AsBBa3O3 in #194 was studied in r2SCAN+rVV10, where its formation enthalpy equals -2.6 eV atom⁻¹.

OTi2 in #60 was studied in r2SCAN, where its formation enthalpy equals -2.0 eV atom⁻¹.

Cl3KrY in #221 was studied in r2SCAN+rVV10, where its formation enthalpy equals -2.1 eV atom⁻¹.

LaPTe in #65 was studied in HSE06, where its formation enthalpy equals -1.4 eV atom⁻¹.